First-principles data

We ran B2GP-PLYP-D3(BJ)//ωB97X-D3(BJ) on gaseous SH(NMe2) (name: (dimethylamido)hydridosulfur) (remark: not checked against measurements) and found that its vertical ionization potential is 9.10 eV, its adiabatic ionisation potential (AIP) is 7.72 eV, its adiabatic electron affinity (anion is a weakly bound complex of fragments) is 0.10 eV and its anion VDE (anion is a weakly bound complex of fragments) is 2.61 eV.

When gaseous FeOF2 (name: difluorooxoiron) is calculated with ωB97M-V//ωB97X-D3(BJ) (remark: not checked against measurements; spin-contaminated), the vertical ionization potential is 11.92 eV and the anion vertical electron detachment energy (VEDE) is 4.12 eV.

When gaseous FCO (name: fluoroformyl radical) is calculated with PBE0-D3(BJ)//ωB97X-D3(BJ) (remark: not checked against measurements), the vertical ionization potential is 11.46 eV, the vertical electron affinity is 1.15 eV, the EA_ad (anion greatly elongated) is 2.06 eV and the anion vertical detachment energy (anion greatly stretched) is 3.56 eV.

We ran CCSD(T)//ωB97X-D3(BJ) on gaseous AsH(OH) (name: hydrido(hydroxo)arsenic) (remark: not checked against measurements) and found that its vertical ionization potential is 8.36 eV, its adiabatic ionisation potential (AIP) is 8.27 eV, its vertical electron affinity is 0.65 eV, its adiabatic electron affinity (EA_a) is 0.96 eV and its anion vertical electron detachment energy (VEDE) is 1.17 eV.

We ran ωB97M-V//ωB97X-D3(BJ) on gaseous SiH(OMe)2 (name: hydridodimethoxosilicon) (remark: not checked against measurements) and found that its vertical ionization potential is 7.57 eV, its adiabatic ionisation potential (AIP) is 6.23 eV, its vertical electron affinity is 0.47 eV, its adiabatic electron affinity (EA_a) is 1.37 eV and its anion vertical electron detachment energy (VEDE) is 2.05 eV.

When gaseous SnF4(py) (name: tetrafluoro(pyridine)tin) is calculated with PBE0-D3(BJ)//ωB97X-D3(BJ) (remark: not checked against measurements), the vertical ionization potential is 10.92 eV, the adiabatic ionization potential (cation consists of loosely bound fragments) is 10.00 eV, the vertical electron affinity is 0.84 eV, the adiabatic electron affinity (EA_a) is 1.43 eV and the anion vertical electron detachment energy (VEDE) is 2.93 eV.

We ran B2GP-PLYP-D3(BJ)//ωB97X-D3(BJ) on gaseous PF2Cl (name: chlorodifluorophosphine) and found that its vertical ionization potential is 11.32 eV.

When gaseous 4-ClC6H4NH2 (name: 4-chloroaniline) is calculated with PBE0-D3(BJ)//ωB97X-D3(BJ), the vertical ionization potential is 7.80 eV and the adiabatic ionisation potential (AIP) is 7.48 eV.

When gaseous RhH(CO)3 (name: tricarbonylhydridorhodium) is calculated with B2GP-PLYP-D3(BJ)//ωB97X-D3(BJ) (remark: not checked against measurements), the vertical ionization potential is 8.78 eV, the adiabatic ionisation potential (AIP) is 8.63 eV, the vertical electron affinity is 0.89 eV, the adiabatic electron affinity (EA_a) is 1.38 eV and the anion vertical electron detachment energy (VEDE) is 2.23 eV.

We ran PBE0-D3(BJ)//ωB97X-D3(BJ) on gaseous TaS (name: tantalum monosulfide) (remark: not checked against measurements; a ground state's spin is unsure) and found that its vertical ionization potential is 7.35 eV and its adiabatic ionisation potential (AIP) is 7.34 eV.

When gaseous CI2 (name: diiodomethylene) is calculated with PBE0-D3(BJ)//ωB97X-D3(BJ), the vertical ionization potential is 8.61 eV and the adiabatic ionisation potential (AIP) is 8.01 eV.

When gaseous C(OH)2 (name: dihydroxocarbon) is calculated with CCSD(T)//ωB97X-D3(BJ) (remark: not checked against measurements), the vertical ionization potential is 9.83 eV, the adiabatic ionisation potential (AIP) is 9.08 eV, the adiabatic electron affinity (anion is a weakly bound complex of fragments) is 1.51 eV and the anion VDE (anion is a weakly bound complex of fragments) is 1.10 eV.

We ran B2GP-PLYP-D3(BJ)//ωB97X-D3(BJ) on gaseous AlH2F (name: fluorodihydridoaluminium) and found that its vertical ionization potential is 11.62 eV and its adiabatic ionisation potential (AIP) is 10.93 eV.

When gaseous H2S2 (name: disulfane) is calculated with PBE0-D3(BJ)//ωB97X-D3(BJ), the vertical ionization potential is 9.92 eV and the adiabatic ionisation potential (AIP) is 8.88 eV.

When gaseous P(OH) (name: hydroxophosphorus) is calculated with B2GP-PLYP-D3(BJ)//ωB97X-D3(BJ) (remark: not checked against measurements), the vertical ionization potential is 8.61 eV, the adiabatic ionisation potential (AIP) is 8.40 eV, the vertical electron affinity is 0.37 eV, the adiabatic electron affinity (EA_a) is 0.50 eV and the anion vertical electron detachment energy (VEDE) is 0.62 eV.

When gaseous B(CH2tBu)Cl2 (name: dichloro(neopentyl)borane) is calculated with ωB97M-V//ωB97X-D3(BJ), the vertical ionization potential is 10.71 eV and the adiabatic ionisation potential (AIP) is 9.87 eV.

We ran PBE0-D3(BJ)//ωB97X-D3(BJ) on gaseous Ta(O)Me2 (name: dimethyloxotantalum) (remark: not checked against measurements) and found that its vertical ionization potential is 7.77 eV, its adiabatic ionisation potential (AIP) is 7.26 eV, its vertical electron affinity is 0.79 eV, its adiabatic electron affinity (EA_a) is 0.92 eV and its anion vertical electron detachment energy (VEDE) is 1.08 eV.

We ran r²SCAN-D4//ωB97X-D3(BJ) on gaseous NI (name: nitrogen monoiodide) (remark: not checked against measurements) and found that its vertical ionization potential is 9.91 eV, its adiabatic ionisation potential (AIP) is 9.89 eV, its vertical electron affinity is 0.91 eV, its adiabatic electron affinity (anion is a weakly bound complex of fragments) is 1.36 eV and its anion VDE (anion is a weakly bound complex of fragments) is 3.00 eV.

We ran r²SCAN-D4//ωB97X-D3(BJ) on gaseous Mo(allyl)2 (name: bis(allyl)molybdenum) (remark: not checked against measurements; a ground state's spin is unsure) and found that its vertical ionization potential is 6.78 eV, its adiabatic ionisation potential (AIP) is 6.24 eV, its vertical electron affinity is 0.28 eV, its adiabatic electron affinity (EA_a) is 0.76 eV and its anion vertical electron detachment energy (VEDE) is 1.33 eV.

When gaseous SnH3 (name: tin trihydride) is calculated with ωB97M-V//ωB97X-D3(BJ) (remark: not checked against measurements), the vertical ionization potential is 8.34 eV, the adiabatic ionisation potential (AIP) is 7.56 eV, the vertical electron affinity is 1.29 eV, the adiabatic electron affinity (EA_a) is 1.86 eV and the anion vertical electron detachment energy (VEDE) is 2.30 eV.

We ran B2GP-PLYP-D3(BJ)//ωB97X-D3(BJ) on gaseous SnCl3(dmae) (name: trichloro(2-dimethylaminoethoxo)tin) (remark: not checked against measurements) and found that its vertical ionization potential is 10.32 eV, its adiabatic ionization energy (AIE) including structural rearrangement of the cation is 8.30 eV, its vertical electron affinity is 0.44 eV, its adiabatic electron affinity (EA_a) is 1.75 eV and its anion vertical electron detachment energy (VEDE) is 3.00 eV.

We ran B2GP-PLYP-D3(BJ)//ωB97X-D3(BJ) on gaseous Ni(CO)2 (name: dicarbonylnickel) (remark: not checked against measurements; the double hybrid and the other functionals disagree) and found that its vertical ionization potential is 9.28 eV.

We ran PBE0-D3(BJ)//ωB97X-D3(BJ) on gaseous Pd(acac)2 (name: bis(acetylacetonato)palladium) (remark: not checked against measurements) and found that its vertical ionization potential is 7.65 eV, its adiabatic ionisation potential (AIP) is 7.64 eV, its adiabatic electron affinity (EA_a) is 0.97 eV and its anion vertical electron detachment energy (VEDE) is 2.14 eV.

When gaseous IrCp (name: (cyclopentadienyl)iridium) is calculated with ωB97M-V//ωB97X-D3(BJ) (remark: not checked against measurements), the vertical ionization potential is 6.54 eV, the adiabatic ionisation potential (AIP) is 6.40 eV, the vertical electron affinity is 0.96 eV, the adiabatic electron affinity (EA_a) is 1.08 eV and the anion vertical electron detachment energy (VEDE) is 1.08 eV.

We ran B2GP-PLYP-D3(BJ)//ωB97X-D3(BJ) on gaseous ZnH(NHtBu) (name: (tert-butylamido)hydridozinc) (remark: not checked against measurements) and found that its vertical ionization potential is 8.05 eV and its adiabatic ionisation potential (AIP) is 7.85 eV.

We ran B2GP-PLYP-D3(BJ)//ωB97X-D3(BJ) on gaseous GaH2(NH2) (name: amidodihydridogallium) and found that its vertical ionization potential is 9.76 eV.

When gaseous CF3Cl (name: chlorotrifluoromethane) is calculated with ωB97M-V//ωB97X-D3(BJ), the vertical ionization potential is 12.97 eV and the adiabatic ionisation potential (AIP) is 12.26 eV.

We ran PBE0-D3(BJ)//ωB97X-D3(BJ) on gaseous BH2(OH2) (name: aquadihydridoboron) (remark: not checked against measurements; the neutral has a lower form) and found that its vertical ionization potential is 6.81 eV, its adiabatic ionisation potential (AIP) is 5.73 eV and its adiabatic electron affinity (anion is a weakly bound complex of fragments) is 3.30 eV.

We ran ωB97M-V//ωB97X-D3(BJ) on gaseous BH2(OSiMe3) (name: (trimethylsiloxy)borane) (remark: not checked against measurements) and found that its vertical ionization potential is 10.30 eV and its adiabatic ionisation potential (AIP) is 9.54 eV.

We ran r²SCAN-D4//ωB97X-D3(BJ) on gaseous nPrNH2 (name: propylamine) (remark: this method's mean absolute error is over its lab check's limit) and found that its vertical ionization potential is 9.02 eV.

When gaseous Al(NCO) (name: (isocyanato)aluminium) is calculated with PBE0-D3(BJ)//ωB97X-D3(BJ) (remark: not checked against measurements), the vertical ionization potential is 9.25 eV and the adiabatic ionisation potential (AIP) is 9.02 eV.

When gaseous GaMe(SMe) (name: (methanethiolato)(methyl)gallium) is calculated with PBE0-D3(BJ)//ωB97X-D3(BJ) (remark: not checked against measurements), the vertical ionization potential is 7.37 eV, the adiabatic ionisation potential (AIP) is 6.39 eV, the vertical electron affinity is 1.04 eV, the adiabatic electron affinity (EA_a) is 1.52 eV and the anion vertical electron detachment energy (VEDE) is 1.85 eV.